* ScFe6Al6 (#71): DFT (r2SCAN) K0 128 GPa
* Fe4CoSiB2 (#140), (102) facet: DFT (r2SCAN) E_vac − EF 4.66 eV